Calculated properties

According to DFT-LDA, aluminum phosphide (AlP) (space group P63/mmc, hexagonal) (at 2 GPa, started as P63/mmc) (remark: doubtful) has an average DOS within approximately ±0.2 eV of the Fermi level of 0.156 states/eV per atom.
At the PBE+SOC level, Hf2MoN3 (space group Immm, orthorhombic) (at 12 GPa) shows an average DOS within approximately ±0.2 eV of the Fermi level of 0.347 states/eV per atom.
At the r²SCAN level, TiTaAl6 (space group P4/mmm, tetragonal) shows an average DOS within approximately ±0.2 eV of the Fermi level of 0.260 states/eV per atom.
According to RPBE, Ta2WC3 (space group Immm) has an average DOS within approximately ±0.2 eV of the Fermi level of 0.369 states/eV per atom.
According to WC, Ba2BiNbO6 (space group P4/mmm, tetragonal) has an average DOS within approximately ±0.2 eV of the Fermi level of 0.117 states/eV per atom.
According to optB88-vdW, WPtSe4 (space group P2/m, monoclinic) (at 1 GPa) has an average DOS within approximately ±0.2 eV of the Fermi level of 0.547 states/eV per atom.
According to GGA-PBE, Ti5CN4 (space group R-3m, rhombohedral) has an average DOS within approximately ±0.2 eV of the Fermi level of 0.399 states/eV per atom.
At the rSCAN level, RhCuAl4 (space group I422, tetragonal) (-1% uniaxial strain along [110]) shows an average DOS within approximately ±0.2 eV of the Fermi level of 0.365 states/eV per atom.
According to GGA-PBE, B2 LaMg (space group Pm-3m, cubic) (-1% biaxial strain in the (110) plane) has an average DOS within approximately ±0.2 eV of the Fermi level of 1.029 states/eV per atom, an avg. Fermi velocity vF of 3.515 10⁵ m/s, an energy difference ΔE with respect to the unstrained lattice of 1.569 meV atom⁻¹ and a ⟨σ∥⟩ (tension positive) of -0.825 GPa.
At the r²SCAN level, LaYCu2Sb4 (space group P4mm) (+2.4% uniaxial strain along [100], other dimensions held) shows an average DOS within approximately ±0.2 eV of the Fermi level of 0.315 states/eV per atom, an energy difference ΔE with respect to the unstrained lattice of 5.436 meV atom⁻¹ and a uniaxial stress σ (positive in tension) of 2.917 GPa.
At the GGA-PBEsol level, calcite-type iron carbonate (+3% uniaxial strain along [1-100]) shows an average DOS within approximately ±0.2 eV of the Fermi level of 0.908 states/eV per atom, a spin polarization around the Fermi energy of -100 %, a maximum atom-resolved spin moment of 3.382 Bohr magnetons, an energy difference ΔE with respect to the unstrained lattice of 3.033 meV atom⁻¹ and a uniaxial stress σ (positive in tension) of 3.805 GPa. When unstrained FeCO3 (calcite type, R-3c) is measured, the ordered moment is 5 μB (for Fe, neutron diffraction).
At the r²SCAN level, Ge2Sn3 (space group R-3m, rhombohedral) (remark: doubtful) shows an average DOS within approximately ±0.2 eV of the Fermi level of 0.035 states/eV per atom.